Calculated properties

monoclinic HfO2 (P21/c), Sr on Hf's site next to Zr on Hf's site, charge -1, spin 1/2, about C1 symmetry, nucleus: Hf with 7 O at 1.97 to 2.28 Å, 2.1 Å from the atom with the most spin
functional: PBEsol on HSE06 geometries
∫(ρ↑ − ρ↓) dV over the atom's Voronoi cell: -0.008 electrons

4H-carborundum, arsenic atom occupying a silicon lattice site paired with a scandium atom occupying a silicon lattice site, 4H polytype, charge +1, spin 1/2, on the hexagonal site of Si and the quasi-cubic site of Si, about Cs symmetry, nucleus: Si with 4 C at 1.87 to 1.89 Å, 4.5 Å from the atom with the most spin, mean of 2 alike
functional: HSE06
∫(ρ↑ − ρ↓) dV over the atom's Voronoi cell: 0.011 electrons
PAW-sphere s spin population of the atom: 0.001 electrons
site-projected net spin of p character (PAW sphere): 0.006 electrons
d-projected spin magnetization within the atom's PAW sphere: 0.002 electrons